We ran HISS on an As vacancy with added H near the interface of Al2O3 on cation-terminated In0.5Ga0.5As(001) (2.0 Å into the In0.5Ga0.5As from interface 1, the upper cation-terminated (001) face of In0.5Ga0.5As against Al2O3) (remark: one site in one model; a metastable level in HSE06; the passivant doesn't stay bonded at the defect; includes a wider rearrangement of the stack; the same calculation in HSE06 missed its lab check) and found that its defect transition level (-1/-2) above EV of In₀.₅Ga₀.₅As is 0.75 eV.